GGA-PBEsol gives Cu₄HfY [P4/mmm, no. 123] a density of states N(E) averaged over approximately EF ± 0.4 eV of 0.407 states/eV per atom, a shear modulus (VRH average) of 40.53 GPa, a polycrystalline Young's modulus (Hill) of 109.0 GPa, a C11 of 134.9 GPa, a C12 of 106.7 GPa and a C13 of 99.31 GPa.
r²SCAN predicts that OsRb₂CsO₄ [I4̄m2, no. 119] (remark: doubtful: the cell's symmetry or starting geometry may have kept it from a lower structure) has a density of states N(E) averaged over approximately EF ± 0.4 eV of 0.353 states/eV per atom and a spin polarization near the Fermi level of 98.50 %.
r²SCAN predicts that MgLaSn [P63/mmc] has a density of states N(E) averaged over approximately EF ± 0.4 eV of 0.512 states/eV per atom.
HSE12s gives neutral Ag_Au in SnAg₂Au [P4/mmm, no. 123] (supercell of 32 atoms) a density of states N(E) averaged over approximately EF ± 0.4 eV of 0.254 states/eV per atom.